First-principles data

La6OSTe4 in C2/m, at 8 GPa | DFT-r2SCAN | lowest ω_opt(Γ) (< 0 if imaginary): 55.47 cm⁻¹
ordered SrMgSi0.5Ge0.5 in P4mm, -2.25% [110] uniaxial strain, lateral dimensions fixed | DFT-r2SCAN | lowest ω_opt(Γ) (< 0 if imaginary): 96.34 cm⁻¹
Al2CNOSc in R-3m, uniaxial [11-20] strain of -1.5% | SevenNet-l3i5+D3(BJ) (machine-learned potential) | lowest ω_opt(Γ) (< 0 if imaginary): 106.3 cm⁻¹
PtS3TeTi in P3m1, cell parameters taken from ZrPtS3Te | rVV10 (remark: doubtful) | lowest ω_opt(Γ) (< 0 if imaginary): -91.46 cm⁻¹
BeCu2SnTe4 in I-4 | DFT-PBEsol | lowest ω_opt(Γ) (< 0 if imaginary): 55.67 cm⁻¹
AuRh in P-6m2, cell parameters taken from IrRh | HISS | lowest ω_opt(Γ) (< 0 if imaginary): 128.1 cm⁻¹
CsCuSe in Cmcm, uniaxial [100] strain of -2.4% | DFT-HSE06 | lowest ω_opt(Γ) (< 0 if imaginary): 24.00 cm⁻¹
F6FrPt in R-3m, biaxially strained by +2% in the (0001) plane, cell otherwise fixed | DFT-PBEsol | lowest ω_opt(Γ) (< 0 if imaginary): 33.33 cm⁻¹